We ran DFT-r2SCAN on a neutral Ag vacancy in Rh2AgZn3 [Cmmm] (24-atom cell) and found that its density of states within about 0.4 eV of the Fermi energy is 0.255 states/eV per atom.
We ran TM on a silicon atom occupying a gallium lattice site (SiGa) in Cr6GaAs [Pm-3] (1 in 4) and found that its density of states within about 0.4 eV of the Fermi energy is 0.753 states/eV per atom.